- vanadium boride V$_5$B$_6$ (space group Pmma, #51), (1 1 1) facet: r²SCAN surface energy σ 3.3 J m-2
- (10$\bar{1}$1) Hf$_2$BSb surface (space group P6$_3$/mmc, #194): r²SCAN surface energy σ 1.7 J m-2
- (0 2 1) intermetallic HoCoNi$_2$Be$_2$ surface (space group Cmmm, #65): r²SCAN surface energy σ 2.3 J m-2
- Sr7In3O2 (space group Cmmm), (110) surface: r²SCAN surface energy σ 0.7 J m-2
- scandium phosphide Sc$_3$P (space group Pnma, #62), (2 0 1) facet: r²SCAN surface energy σ 1.5 J m-2
- zirconium niobium nitride Zr$_3$NbN (space group Pm$\bar{3}$m, #221), (3 1 0) facet: r²SCAN surface energy σ 2.1 J m-2
- PbGe2O6 (space group P-31m), (11-21) surface: r²SCAN surface energy σ 1.4 J m-2
- Zn2Cr7Se3S6 (space group P-31m), (2-1-12) surface: r²SCAN surface energy σ 0.4 J m-2
- yttrium scandium aluminum oxide Y$_2$ScAlO$_6$ (space group P4$_2$, #77), (1 1 0) facet: r²SCAN surface energy σ 1.3 J m-2
- (1 0 5) Ta$_3$W$_2$SiB$_2$ surface (space group I4cm, #108): r²SCAN surface energy σ 3.5 J m-2
- (1 1 0) Mg$_7$Zn$_8$In$_5$N$_5$S$_{15}$ surface (space group Pmc2$_1$, #26): r²SCAN surface energy σ 0.6 J m-2
- (0001) CuBeAlSi$_2$S$_7$ surface (space group P3$_1$, #144): r²SCAN surface energy σ 0.4 J m-2
- T2-Ta5SiB2 (space group I4/mcm), (100) surface: r²SCAN surface energy σ 3.4 J m-2
- (1 0 0) tantalum monoboride surface (space group Fm$\bar{3}$m, #225): r²SCAN surface energy σ 2.3 J m-2
- magnesium palladium phosphide MgPd$_{11}$P$_2$ (space group P4/mmm, #123), (1 0 3) facet: r²SCAN surface energy σ 1.6 J m-2
- hafnium phosphide Hf$_3$P (space group I$\bar{4}$, #82), (3 2 1) facet: r²SCAN surface energy σ 2.1 J m-2
- Zr3Re3OsBe2 (space group P4322), (102) surface: r²SCAN surface energy σ 2.8 J m-2
- (1 0 1) intermetallic LaErIr$_2$ surface (space group P4/mmm, #123): PBEsol surface energy σ 1.5 J m-2
- zirconium phosphide Zr$_3$P (space group Cmcm, #63), (0 0 1) facet: r²SCAN surface energy σ 1.9 J m-2
- (1 0 2) Na$_3$CuTa$_2$Sb$_2$O$_{12}$ surface (space group P4$_2$/n, #86): r²SCAN (remark: may be polar) surface energy σ 1.1 J m-2
- CoNi (space group Pmma), (111) surface: PBEsol surface energy σ 2.7 J m-2
- magnesium mercury zinc sulfide MgHg$_2$ZnS$_4$ (space group Pmn2$_1$, #31), (0 1 0) facet: r²SCAN surface energy σ 0.3 J m-2